| Formula | Space group | Theory | Result |
|---|---|---|---|
| Ca<sub>6</sub>AgZn | I4/mmm, tetragonal | r²SCAN | average atomic basin volume of calcium from Bader analysis 29.1 Å3; average atomic basin volume of silver from Bader analysis 47.1 Å3; average atomic basin volume of zinc from Bader analysis 46.8 Å3 |
| TiNi<sub>2</sub>In<sub>5</sub> | I4/mmm, tetragonal | r²SCAN | minimum Ni–In interatomic distance 2.63 Å; minimum Ti–In interatomic distance 3.03 Å |
| Zr<sub>6</sub>InAl | Pm-3, cubic | r²SCAN | average volume per atom 22 Å³/atom |
| Ca<sub>3</sub>PdAl<sub>3</sub>Si<sub>2</sub> | P-62m, hexagonal | r²SCAN | Pd 4d electron count per atom (filled states) 9.4; occupied Pd 4d band centre relative to E<sub>F</sub> -3.29 eV; Al 3p electron count per atom (filled states) 2.4; occupied Al 3p band centre relative to E<sub>F</sub> -2.82 eV; Si 3p electron count per atom (filled states) 3.6; occupied Si 3p band centre relative to E<sub>F</sub> -2.06 eV |